Simulation summary

orthorhombic ordered Sn₀.₅Ge₀.₅S in Pmc2₁ | rev-vdW-DF2 | calculated Eg (direct) 1.202 eV
cubic ordered AlSb₀.₇₅As₀.₂₅ in P-43m | r2SCAN meta-GGA | compression modulus 60 GPa
orthorhombic MoW₂Si₆ in C222 | r2SCAN+D3(BJ)-ATM | volume 13.2 Å³/atom
trigonal Mg₂PCl in P3m1, (11-20)-oriented surface, thickness t = 5.9 Å | HSE06@PBE | EA 3.53 eV